First-principles data

Q: What does r2SCAN+SOC give for the GaPtBa (100) surface [No. 129] (11.6-Å-thick slab)?
A: The DOS within ~0.2 eV of EF is 0.639 states/eV per atom.

Task: estimate the DFT-r2SCAN result for V substituting for Nb (site 3 of 6) in Nb14WPt [Cmmm] (1 in 28).
Answer: DOS within ~0.4 eV of EF 1.006 states/eV per atom

Task: estimate the DFT-PBEsol result for InWO4 [No. 47].
Answer: volume 12 Å3/atom

Task: estimate the DFT-r2SCAN result for GaCuPdLa [No. 160].
Answer: ΔEf -0.6 eV per atom

Task: estimate the DFT-r2SCAN result for Re substituting for Co in delafossite PdCoO2 [R-3m] (1 in 7) (remark: doubtful).
Answer: largest single-site spin moment (m_max) 1.564 μB

Task: estimate the DFT (LDA) result for neutral H in an interstitial position in La2O [No. 123] (24-atom cell, La-rich growth conditions) (remark: doubtful: it includes the strain energy of another functional's geometry).
Answer: defect formation energy -0.9 eV

Q: What does DFT-PBEsol give for Hg substituting for Al (next to 8 Al and 3 Mn) in γ2-Mn5Al8 [R3m] (1 in 16) (remark: doubtful)?
A: The substitution energy E_sub is 1.0 eV.

Task: estimate the DFT-HSE06 result for a substitutional Cu impurity at the Pd site in AlPd [No. 198] (1 out of 16) (remark: doubtful).
Answer: substitution energy E_sub 1.4 eV

Q: What does DFT-PBEsol give for a substitutional In impurity at the Sc site (next to 3 Sb, 2 Sc and 3 Te) in Sc10Sb3Te3 [No. 189] (1 out of 20)?
A: The DOS within ~0.4 eV of EF is 0.786 states/eV per atom.

Task: estimate the DFT-PBEsol result for Al2InP2As [No. 186].
Answer: electron effective mass 0.32 m0

Q: What does DFT-HSE06 give for neutral O in an interstitial position in GaAg14Ge [No. 38] (32-site supercell, all Δμ = 0 relative to the elemental phases) (remark: doubtful: it includes the strain energy of another functional's geometry)?
A: The defect formation energy is -0.7 eV.

Q: What does r2SCAN+D3(BJ)-ATM give for the (100) surface of Pd2CuAl [I4/mmm] (12.0 Å film) (remark: doubtful)?
A: The DOS within ~0.2 eV of EF is 0.304 states/eV per atom.

Q: What does DFT-HSE06 give for a substitutional Ga impurity at the Si site in AuSrSi [No. 187] (1 out of 8) (remark: doubtful: it includes the strain energy of another functional's geometry)?
A: The substitution energy E_sub is 0.0 eV.

Task: estimate the DFT (LDA) result for Pb2CdSe3 [P-3m1] (remark: doubtful: it includes the strain energy of another functional's geometry).
Answer: ΔEf -0.5 eV per atom

Task: estimate the DFT-PBEsol result for the (001) surface of Mg2YGa4 [C2/c] (8.7 Å film).
Answer: surface formation energy 1.0 J m⁻²

Task: estimate the MACE-MPA-0 (machine-learned potential) result for the IrHf2 (001) surface [No. 139] (15.6-Å-thick slab).
Answer: surface formation energy 1.7 J m⁻²